DFT results

substrate-free Hf0.5Zr0.5O2 film with a thickness of 6 cation layers, cut parallel to the (111) plane of the polar Pca21 crystal, polar axis c, Hf and Zr in alternate planes, with 1 × (OH⁻ added on the positive face and H⁺ added on the negative face), doped with 1 La for Hf and 1 interstitial H per 45 Å² cell, dopants in the outermost cation layer at the polarization's positive face by r²SCAN+rVV10 (remark: not checked against measurements) → mean effective coordination number (ECoN) of La 6.0, average bond length d_avg at the La site 2.425 Å, mean QTAIM charge of La 2.19 e, shortest interatomic distance between La and H 4.13 Å, change in bond vectors far from the dopant atoms (mean) 0.00 Å